DFT (PBEsol) run on orthorhombic LaP2Rh2 (#69), point defect Te_P (4-fold site), 1 out of 12 finished: substitution energy = 2.10 eV
DFT-LDA run on orthorhombic ordered Cd0.5Hg0.5Se0.25Te0.75 (#25), point defect Br_Te (site 1 of 2), 1 out of 12 (remark: doubtful: it includes the strain energy of another functional's geometry) finished: substitution energy = -0.20 eV
SCAN+rVV10 run on hexagonal lithium peroxide, point defect Ta_Li (site 2 of 2), 1 out of 16 (remark: doubtful: it includes the strain energy of another functional's geometry) finished: substitution energy = -6.60 eV
r2SCAN meta-GGA run on rhombohedral ordered Ta0.25Nb0.75Fe2 (#160), point defect Co_Fe (site 2 of 4), 1 out of 32 finished: substitution energy = -0.15 eV
DFT (PBEsol) run on orthorhombic In2MnO8Te (#65), point defect Mg_In, 1 out of 4 finished: substitution energy = -1.45 eV
DFT (PBEsol) run on BaIrIn2 (R3m), Sn substituting for In (site 2 of 2), 1 in 16 finished: substitution energy = -0.47 eV
DFT (PBEsol) run on RbAg3Se2 (P-3m1), As substituting for Se, 1 in 12 finished: substitution energy = 1.93 eV
HSE06 hybrid DFT run on monoclinic In2NP (#8), point defect O_P (site 3 of 3), 1 out of 9 finished: substitution energy = -1.68 eV
HSE06 hybrid DFT run on trigonal C4HfSi2W (#156), point defect N_C (next to 4 Si), 1 out of 16 (remark: doubtful: it includes the strain energy of another functional's geometry) finished: substitution energy = -1.15 eV
r2SCAN meta-GGA run on ScIr2In (P4/mmm), Pd substituting for Ir, 1 in 16 finished: substitution energy = -0.27 eV
DFT (PBEsol) run on tetragonal BaP2V2 (#139), point defect Mo_V, 1 out of 10 finished: substitution energy = 0.35 eV
r2SCAN+D3(BJ) run on trirutile O6Ta2V, point defect F_O (site 2 of 2), 1 out of 24 (remark: not the ground state) finished: substitution energy = 0.79 eV